At the r2SCAN+rVV10 level, PtIrTe3 (space group R-3m) shows a position of the reflectivity dip of 700 nm and a reflectivity at the bottom of the spectral dip of 49 %.
At the r2SCAN meta-GGA level, TiCuZn2 (space group P4/mmm) shows a position of the reflectivity dip of 500 nm and a reflectivity at the bottom of the spectral dip of 45 %.
According to r2SCAN meta-GGA, Y6RuRh5 (space group Cmmm) has a position of the reflectivity dip of 420 nm and a reflectivity at the bottom of the spectral dip of 35 %.
At the r2SCAN meta-GGA level, Y2MgZn4Ga3 (space group P-4m2) shows a position of the reflectivity dip of 440 nm and a reflectivity at the bottom of the spectral dip of 53 %.